Calculated properties

Crystal, Space group, Method, Bulk modulus K [GPa]
TaNb7Pt4, I4mm, PET-OMat-S (machine-learned potential), 194
HfZrAsP, P6_3mc, PET-OMat-S (machine-learned potential), 132